Calculated properties

clean W(110), reaction HfCp2Me2 → Hf(C5H5)2Me* + Me* (HfCp2Me2 = bis(cyclopentadienyl)dimethylhafnium) at a full inhibitor layer of acetic acid (bound by AcOH → C2H3O2* + ½ H2; 7.4 per nm²), A = 1.48 nm² per cell by rev-vdW-DF2//r2SCAN+rVV10 (remark: not checked against measurements; from a constrained structure, not a true saddle) => saddle-point energy relative to the isolated reactants 6.93 eV, activation barrier from the adsorbed state 7.34 eV, ΔETS, inhibited minus uninhibited surface, each at its best site 8.81 eV